Computed values

| formula | symmetry | method | bulk modulus B0 [GPa] |
|---|---|---|---|
| CaMg₆Zn₆ | P6/mmm | r2SCAN | 55 |